DFT results

When gaseous InMe2(OPh)⁺ (doublet, cation of: dimethyl(phenoxo)indium) is calculated with ωB97X-D3(BJ), the Hirshfeld spin population on the phenoxo ligand is 0.99.